Calculated properties

Mg(0001) (P63/mmc) on top of Ti5Si3(0001) (P63/mcm); r2SCAN+rVV10; ideal work of separation: 1.85 J/m²; minimum atom–atom distance between film and substrate: 2.62 Å; contact potential difference Φ(Mg) − Φ(Ti5Si3): -0.515 eV